At the transition-state theory on ωB97M-V//r2SCAN+rVV10 level, 1-octanethiol adsorbed on methylated a-SiO2 slab modeling SiOCH, bearing 2.8 Si-CH3 groups and 1.4 OH groups per nm² (2.90 nm² cell) (remark: not checked against measurements; one patch of a glass that a learned potential made; the slab may have a lower form) shows an activation energy for molecular desorption from the Arrhenius equation at 250 °C of 0.80 eV, a decadic logarithm of the molecular desorption rate constant in s⁻¹ at 150 °C of 9.1, a decadic logarithm of the molecular desorption rate constant in s⁻¹ at 250 °C of 11.0, a decadic logarithm of the molecular desorption rate constant in s⁻¹ at 350 °C of 12.2 and a decadic logarithm of the molecular desorption rate constant in s⁻¹ at 450 °C of 13.1.
At the transition-state theory on rev-vdW-DF2//r2SCAN+rVV10 level, RuO4 adsorbed on β-Si3N4(0001) slab with coverages of 6.0 nm⁻² for Si-H and 6.0 nm⁻² for NH (1.50 nm² cell) (remark: not checked against measurements; an electron probably moves on adsorption) shows an activation energy for molecular desorption from the Arrhenius equation at 250 °C of 0.36 eV, a decadic logarithm of the molecular desorption rate constant in s⁻¹ at 150 °C of 10.8, a decadic logarithm of the molecular desorption rate constant in s⁻¹ at 250 °C of 11.7, a decadic logarithm of the molecular desorption rate constant in s⁻¹ at 350 °C of 12.2 and a decadic logarithm of the molecular desorption rate constant in s⁻¹ at 450 °C of 12.6.